Within PBEsol, a single Sn atom adsorbed at an A-type, square-microfaceted step of Ru(0001) (remark: the same calculation in r2SCAN+rVV10 missed its lab check on metal adatoms) is found to have an adatom adsorption energy at the lower step edge, referenced to the isolated atom (negative if bound) of -5.875 eV.
a stepped Cu(100) surface with a single Bi adatom at a close-packed step was studied in PBEsol (remark: the same calculation in r2SCAN+rVV10 missed its lab check on metal adatoms), where its adatom adsorption energy at the lower step edge, referenced to the isolated atom (negative if bound) equals -4.086 eV.
a stepped V(110) surface with a single Cu adatom at a close-packed step was studied in r2SCAN+rVV10 (remark: this method missed its lab check on metal adatoms), where its adatom adsorption energy at the lower step edge, referenced to the isolated atom (negative if bound) equals -4.161 eV.
a single Ni atom adsorbed at the B step edge (triangular microfacet) of Hf(0001) was studied in PBEsol (remark: the same calculation in r2SCAN+rVV10 missed its lab check on metal adatoms), where its adatom adsorption energy at the lower step edge, referenced to the isolated atom (negative if bound) equals -6.088 eV.
a single Pt adatom at a B step (with a triangular microfacet) of Mg(0001) was studied in RPBE (remark: the same calculation in r2SCAN+rVV10 missed its lab check on metal adatoms; the adatom is metastable, as it's lower once it enters or rearranges the surface), where its adatom adsorption energy at the lower step edge, referenced to the isolated atom (negative if bound) equals -5.926 eV.
Within PBEsol, a single Ni adatom at a B step (with a triangular microfacet) of Zn(0001) (remark: the same calculation in r2SCAN+rVV10 missed its lab check on metal adatoms; the adatom is metastable, as it's lower once it enters or rearranges the surface) is found to have an adatom adsorption energy at the lower step edge, referenced to the isolated atom (negative if bound) of -4.775 eV.
a single Zn atom adsorbed at an A-type, square-microfaceted step of Au(111) was studied in PBEsol (remark: the same calculation in r2SCAN+rVV10 missed its lab check on metal adatoms), where its adatom adsorption energy at the lower step edge, referenced to the isolated atom (negative if bound) equals -2.082 eV.
Within PBEsol, a single Pt atom adsorbed at the B step edge (triangular microfacet) of Ti(0001) (remark: the same calculation in r2SCAN+rVV10 missed its lab check on metal adatoms) is found to have an adatom adsorption energy at the lower step edge, referenced to the isolated atom (negative if bound) of -8.200 eV.